monoclinic O7P2Si [No. 14] / r2SCAN meta-GGA / conduction-band density-of-states effective mass 0.52 m0 / conduction band effective density of states Nc at 300 K 9.5e+18 cm^-3 / energy offset of the second conduction band from the first 0.56 eV / effective mass of holes 5.2 m0 / hole density-of-states effective mass 8.1 m0 / effective valence band density of states (300 K) 5.8e+20 cm^-3
CsKRbSb [No. 164] / r2SCAN+rVV10 / E_form -0.56 eV/atom
NaGd(SO4)2 [P21/m] / r2SCAN meta-GGA / E_form -2.22 eV/atom
Ga3MgPt4Y2 [No. 115] / r2SCAN meta-GGA / calculated SOC-corrected band gap 0.00 eV
NpO8Rb3Y3 [No. 166] / r2SCAN+U / VBM offset between the two spin channels 1.85 eV / CBM offset between the two spin channels 0.21 eV
LaPuO5 [C2/c] / HSE06 hybrid DFT / calculated bandgap energy 3.04 eV
CsFNpSe2 [No. 11] / HSE06 hybrid DFT / calculated Eg^dir 2.16 eV
Pd5Pt [No. 65] / r2SCAN meta-GGA / volume per atom 15.0 Å³/atom